First-principles data

According to r2SCAN with half a core hole, an O atom (of a hydroxyl; neighbours Zn at 2.01 Å (which has 4 O), Zn at 2.08 Å (5 O), In at 2.25 Å (5 O); H at 0.991 Å; 0.99 Å from the defect) at interstitial H (charge +1; as a hydroxyl; nearest metals Zn at 2.4 Å, In at 2.8 Å, Zn at 2.8 Å, Zn at 2.8 Å and In at 2.9 Å) in amorphous oxide of In and Zn in the atomic ratio 1:5 (remark: such values missed their lab check; a learned potential made the glass; includes a lasting rearrangement of the glass) has a change in oxygen K-edge X-ray absorption onset energy from that of the same atom without the defect of 1.74 eV and an O K-edge absorption centroid shift relative to the same atom without the defect of 1.58 eV.
According to LAK with a full core hole on r2SCAN geometries, an O atom (neighbours Ga at 1.86 Å (which has 4 O), In at 2.07 Å (6 O), In at 2.09 Å (6 O); 2.92 Å from the defect) at an O vacancy (charge +2; the missing O was bonded to 4 In; nearest metals In at 2.5 Å, In at 2.6 Å, In at 2.7 Å, In at 2.8 Å and Ga at 2.9 Å) in amorphous In-Ga oxide (In:Ga = 3:1) (remark: such values missed their lab check; a learned potential made the glass) has a change in oxygen K-edge X-ray absorption onset energy from that of the same atom without the defect of -0.59 eV and an O K-edge absorption centroid shift relative to the same atom without the defect of 0.49 eV.
According to r2SCAN with half a core hole, an O atom (of a hydroxyl; neighbours Zn at 1.98 Å (which has 4 O), Zn at 2.12 Å (5 O), In at 2.21 Å (6 O); H at 1.026 Å; 1.03 Å from the defect) at interstitial H (charge +1; as a hydroxyl; nearest metals Zn at 2.5 Å, Zn at 2.5 Å, In at 2.7 Å, In at 2.7 Å and In at 2.8 Å) in amorphous oxide of In and Zn in the atomic ratio 5:1 (remark: such values missed their lab check; a learned potential made the glass) has a change in oxygen K-edge X-ray absorption onset energy from that of the same atom without the defect of 2.25 eV and an O K-edge absorption centroid shift relative to the same atom without the defect of 1.85 eV.
According to LAK with a full core hole on r2SCAN geometries, an O atom (of a hydroxyl; neighbours Ga at 2.02 Å (which has 5 O), Ga at 2.15 Å (5 O), In at 2.32 Å (6 O); H at 0.991 Å; 0.99 Å from the defect) at interstitial H (charge +1; as a hydroxyl; nearest metals Ga at 2.5 Å, Ga at 2.6 Å, In at 2.8 Å, Ga at 2.8 Å and Ga at 2.8 Å) in amorphous oxide of In and Ga in the atomic ratio 1:5 (remark: such values missed their lab check; a learned potential made the glass; includes a lasting rearrangement of the glass) has a change in oxygen K-edge X-ray absorption onset energy from that of the same atom without the defect of 1.74 eV and an O K-edge absorption centroid shift relative to the same atom without the defect of 0.57 eV.
According to LAK with a full core hole on r2SCAN geometries, an O atom (of a hydroxyl; neighbours Ga at 1.86 Å (which has 4 O), Zn at 1.93 Å (4 O); H at 1.001 Å; 1.0 Å from the defect) at interstitial H (charge +1; as a hydroxyl; nearest metals Zn at 2.3 Å, Ga at 2.4 Å, Zn at 2.6 Å, Zn at 2.8 Å and Ga at 3.1 Å) in amorphous oxide of Ga and Zn in the atomic ratio 2:1 (remark: such values missed their lab check; a learned potential made the glass) has a change in oxygen K-edge X-ray absorption onset energy from that of the same atom without the defect of 1.65 eV and an O K-edge absorption centroid shift relative to the same atom without the defect of 1.25 eV.
At the LAK with a full core hole on r2SCAN geometries level, an O atom (neighbours Ga at 1.85 Å (which has 4 O), Ga at 1.87 Å (4 O), Zn at 1.94 Å (3 O); 2.62 Å from the defect) at an O vacancy (charge 0; the missing O was bonded to 2 In, 1 Ga and 1 Zn; nearest metals Zn at 1.7 Å, In at 2.1 Å, In at 2.1 Å, Ga at 2.5 Å and In at 3.3 Å) in amorphous indium gallium zinc oxide with an atomic ratio of In:Ga:Zn = 1:2:1 (remark: such values missed their lab check; a learned potential made the glass) shows a change in oxygen K-edge X-ray absorption onset energy from that of the same atom without the defect of 0.05 eV and an O K-edge absorption centroid shift relative to the same atom without the defect of -0.19 eV.
At the r2SCAN with half a core hole level, an O atom (of a hydroxyl; neighbours Zn at 2.05 Å (which has 4 O), In at 2.18 Å (6 O), In at 2.22 Å (5 O); H at 1.020 Å; 1.02 Å from the defect) at interstitial H (charge +1; as a hydroxyl; nearest metals Zn at 2.2 Å, In at 2.5 Å, Zn at 2.5 Å, In at 2.5 Å and In at 2.6 Å) in amorphous In-Ga-Zn oxide (In:Ga:Zn = 5:1:6) (remark: such values missed their lab check; a learned potential made the glass) shows a change in oxygen K-edge X-ray absorption onset energy from that of the same atom without the defect of 1.60 eV and an O K-edge absorption centroid shift relative to the same atom without the defect of 1.34 eV.
At the r2SCAN with half a core hole level, an O atom (neighbours Ga at 1.93 Å (which has 3 O), Ga at 1.97 Å (4 O), Zn at 2.10 Å (5 O), In at 2.27 Å (5 O); 2.87 Å from the defect) at an O vacancy (charge 0; the missing O was bonded to 2 Ga and 1 Zn; nearest metals Ga at 1.5 Å, Ga at 1.5 Å, Zn at 2.0 Å, Ga at 2.9 Å and Zn at 3.5 Å) in amorphous indium gallium zinc oxide with an atomic ratio of In:Ga:Zn = 1:3:2 (remark: such values missed their lab check; a learned potential made the glass) shows a change in oxygen K-edge X-ray absorption onset energy from that of the same atom without the defect of -0.47 eV and an O K-edge absorption centroid shift relative to the same atom without the defect of -0.09 eV.
At the r2SCAN with half a core hole level, an O atom (of a hydroxyl; neighbours Ga at 1.89 Å (which has 4 O), Ga at 2.15 Å (5 O); H at 0.999 Å; 1.0 Å from the defect) at interstitial H (charge +1; as a hydroxyl; nearest metals Ga at 2.4 Å, Zn at 2.6 Å, Zn at 2.6 Å, Ga at 2.6 Å and Zn at 2.7 Å) in amorphous oxide of Ga and Zn in the atomic ratio 1:1 (remark: such values missed their lab check; a learned potential made the glass) shows a change in oxygen K-edge X-ray absorption onset energy from that of the same atom without the defect of 1.55 eV and an O K-edge absorption centroid shift relative to the same atom without the defect of 1.40 eV.
At the r2SCAN with half a core hole level, an O atom (neighbours Zn at 1.99 Å (which has 4 O), In at 2.13 Å (5 O), In at 2.14 Å (5 O), In at 2.15 Å (5 O); 2.81 Å from the defect) at an O vacancy (charge +2; the missing O was bonded to 3 In and 1 Zn; nearest metals In at 2.0 Å, Zn at 2.2 Å, In at 2.4 Å, In at 2.5 Å and In at 3.5 Å) in amorphous oxide of In and Zn in the atomic ratio 1:1 (remark: such values missed their lab check; a learned potential made the glass) shows a change in oxygen K-edge X-ray absorption onset energy from that of the same atom without the defect of -0.21 eV and an O K-edge absorption centroid shift relative to the same atom without the defect of -0.09 eV.
According to r2SCAN with half a core hole, an O atom (of a hydroxyl; neighbours In at 2.14 Å (which has 5 O), In at 2.27 Å (6 O), In at 2.42 Å (6 O); H at 1.015 Å; 1.02 Å from the defect) at interstitial H (charge +1; as a hydroxyl; nearest metals In at 2.5 Å, In at 2.6 Å, In at 2.7 Å, In at 2.8 Å and In at 2.9 Å) in In2O3 with an amorphous structure (remark: such values missed their lab check; a learned potential made the glass) has a change in oxygen K-edge X-ray absorption onset energy from that of the same atom without the defect of 1.81 eV and an O K-edge absorption centroid shift relative to the same atom without the defect of 1.68 eV.
According to r2SCAN with a full core hole, an O atom (of a hydroxyl; neighbours Ga at 1.87 Å (which has 4 O), Ga at 1.91 Å (4 O); H at 1.009 Å; 1.01 Å from the defect) at interstitial H (charge +1; as a hydroxyl; nearest metals Ga at 2.4 Å, Ga at 2.5 Å, Ga at 2.5 Å, Zn at 3.0 Å and Ga at 3.1 Å) in amorphous oxide of Ga and Zn in the atomic ratio 5:1 (remark: such values missed their lab check; a learned potential made the glass) has a change in oxygen K-edge X-ray absorption onset energy from that of the same atom without the defect of 2.33 eV and an O K-edge absorption centroid shift relative to the same atom without the defect of 1.16 eV.